First-principles data

PbCd5S5Te in Cm by PET-OMat-S+D3(BJ) (machine-learned potential) → ΔEf -0.55 eV per atom
SrSn2Pb in P4/mmm by MACE-MPA-0 (machine-learned potential) → ΔEf -0.37 eV per atom
WC-type niobium mononitride by GGA-PBEsol (remark: doubtful: it includes the strain energy of another functional's geometry) → ΔEf -1.37 eV per atom; vs experiment: NbN (phase not stated): formation enthalpy = -246.86 kJ/mol (298 K)
ThSbTe in P4/nmm by GGA-PBEsol → ΔEf -1.07 eV per atom
Pt4Se7Te in Cm, free-standing 2D crystal, 1L by optB88-vdW (remark: doubtful: it includes the strain energy of another functional's geometry) → ΔEf -0.26 eV per atom
Cs2LiGaH5F in Cm by PET-MAD-S 1.6 (machine-learned potential) → ΔEf -0.73 eV per atom
Ba2CaB2O6 in C2/m by MACE-MPA-0 (machine-learned potential) → ΔEf -2.99 eV per atom
Pd2PtNi12 in C2/m by GGA-PBE → ΔEf 0.05 eV per atom